Calculations on a neutral Co antisite on the Ni site (Co_Ni) (site 5 of 5) in Ni5Co3 (Pmm2, No. 25) (32-atom supercell, Co-rich conditions) with r2SCAN+rVV10 (remark: doubtful: it includes the strain energy of another functional's geometry) yield a defect formation energy of -0.02 eV. With PBEsol, we obtain for a neutral Cu antisite on the P site (Cu_P) in Cu5AgP (P4/mmm, No. 123) (28-atom host supercell, chemical potentials taken from the elemental phases) a defect formation energy of 1.54 eV.